WC gives rhombohedral TcAuF$_6$ in R$\bar{3}$, rhombohedral a formation enthalpy of -1.62 eV atom⁻¹.
DFT-r2SCAN predicts that rhombohedral Sc$_2$VAlO$_6$ in R3, rhombohedral has a formation enthalpy of -3.38 eV atom⁻¹.
DFT-PBEsol gives tetragonal CaInAlSe$_4$ in I$\bar{4}$, tetragonal (remark: doubtful: it relaxed to a cell whose proportions differ from the given one's by over 8%) a formation enthalpy of -1.00 eV atom⁻¹.
DFT-PBEsol predicts that orthorhombic Ta$_3$Nb$_2$Al$_6$ in Cmmm, orthorhombic has a formation enthalpy of -0.19 eV atom⁻¹.
DFT-HSE06 gives tetragonal CsRb$_2$CoO$_4$ in I$\bar{4}$m2, tetragonal a formation enthalpy of -1.13 eV atom⁻¹.
DFT-PBEsol gives tetragonal MnAu$_9$Co$_2$ in P4/mmm, tetragonal a formation enthalpy of 0.17 eV atom⁻¹.
DFT-PBEsol gives monoclinic Mg$_2$CuF$_8$ in C2/m, monoclinic a formation enthalpy of -2.28 eV atom⁻¹.
DFT-HSE06 gives orthorhombic GaTaO$_4$ in Immm, orthorhombic a formation enthalpy of -2.47 eV atom⁻¹.
DFT-PBEsol gives monoclinic Mg$_6$Pd$_8$SbAs in P2/m, monoclinic a formation enthalpy of -0.65 eV atom⁻¹.
DFT (LDA) predicts that Sr2AsF in R-3m (remark: doubtful: it includes the strain energy of another functional's geometry) has a formation enthalpy of -2.07 eV atom⁻¹.
MACE-MPA-0 (machine-learned potential) predicts that orthorhombic NbWB$_2$ in Amm2, orthorhombic has a formation enthalpy of -0.61 eV atom⁻¹.
DFT-HSE06 predicts that tetragonal Cd$_4$SnS$_5$ in I4/mmm, tetragonal (remark: doubtful: it includes the strain energy of another functional's geometry) has a formation enthalpy of -0.54 eV atom⁻¹.